First-principles data

crystal  symmetry  system  functional  remark  result  experiment
monoclinic Al2GaInO6  Cm  -  PBE  doubtful: it includes the strain energy of another functional's geometry  mixing energy relative to GaAlO3 and InAlO3 in the P1 structure -25.98 meV per atom  -
germanium disulphide-II (110) surface  -  7.9 Å thick film  PBEsol  -  surface energy γ 0.61 J/m2  -
La2AuZn  P4/mmm  (110) surface, 8.0 Å film  PBE  -  theoretical energy gap 0.00 eV  -
LiGaO2  P41212  (001) surface, 9.6 Å film  LDA  -  electron affinity χ 4.05 eV  -
orthorhombic RuB2 (ruthenium diboride)  Pmmn  iron substitutional on ruthenium, 1 of 8 replaced  revTPSS  doubtful: it includes the strain energy of another functional's geometry  ΔE_sub 0.27 eV  -
orthorhombic In2Sc3N5 (010) surface  Immm  4.6 Å thick film  RPBE  -  IP 3.87 eV  -
PbSb2O6-type CaSb2O6  P-31m  (11-20) surface, 5.3 Å film  PBE+D4  doubtful: it includes the strain energy of another functional's geometry  surface energy γ 1.40 J/m2  -
monoclinic Fe3Pt2Ni  C2/m  -  EAM (force field)  -  polycrystalline shear wave velocity 1.663 km s⁻¹; Debye temperature ΘD from the average sound velocity 245.6 K  -
InAs (indium monoarsenide)  -  (110) thin film, t ≈ 9 Å, outermost As atoms replaced with P  HSE03  -  electron affinity χ 3.95 eV  -
orthorhombic NiYSi3 (100) surface  Cmmm  3.9 Å thick film  PBEsol  -  ⟨dNN⟩ 2.398 Å; separation of the film's two opposite outermost atomic planes 2.170 Å; minimum nearest-neighbour distance 2.236 Å  -
Cs2SiCl2F4  I4/mmm  -  SevenNet-l3i5 (machine-learned potential)  doubtful: it relaxed to a cell whose proportions differ from the given one's by over 8%  enthalpy of formation -2.65 eV per atom  -
tetragonal AlIn7N8  P-42m  -  WC  -  theoretical ε(lowest unoccupied) − ε(highest occupied) 0.000 eV  -
MgZnF4  Cmmm  (100) surface, 16.8 Å film  PBE  -  surface energy γ 0.47 J/m2  -
monoclinic Cd4S2TeSe  Pm  -  PET-OMAD-S (machine-learned potential)  -  polycrystalline shear wave velocity 1.716 km s⁻¹; Debye temperature ΘD from the average sound velocity 190.2 K  -
cinnabar-type mercury(II) selenide (10-10) surface  -  6.2 Å thick film  PBEsol  -  IP 5.31 eV  HgSe (F-43m): ionisation energy = 5.8 eV (photoelectric threshold)
AlCu  R-3m  -  r²SCAN  -  density of states within about 0.4 eV of the Fermi energy 0.296 states/eV per atom  -
L12 Au3Ag  Pm-3m  (111) surface, 9.4 Å film  optB86b-vdW  doubtful: it includes the strain energy of another functional's geometry  surface energy γ 1.12 J/m2  -
trigonal ZrMo2O8 (zirconium(IV) molybdate)  P-3m1  isolated sheet, 2-layer stack  PBE+D3(BJ)  -  energy of cleavage 0.48 J/m2  -
BiSbSeTe2  -  isolated sheet  LDA  doubtful  IP 5.19 eV  -
GeSiO4  P-421m  (100) surface, 8.7 Å film  HSE06  -  theoretical energy gap 4.68 eV  -
hexagonal VWS4  P-6m2  antimony substitutional on tungsten, 1 of 4 replaced  MACE-MPA-0 (machine-learned potential)  doubtful: it includes the strain energy of another functional's geometry  ΔE_sub 4.64 eV  -
hexagonal InNi4Sb (11-20) surface  P-6m2  6.3 Å thick film  PBE  doubtful: it includes the strain energy of another functional's geometry  surface energy γ 0.88 J/m2  -
orthorhombic TiGeO4 (100) surface  Cmmm  9.6 Å thick film  HSE06  -  electron affinity χ 5.95 eV  -
monoclinic Ga2GeSiO7  Cm  -  SevenNet-l3i5 (machine-learned potential)  -  highest Γ-point phonon frequency of the simulation cell 1008 cm⁻¹  -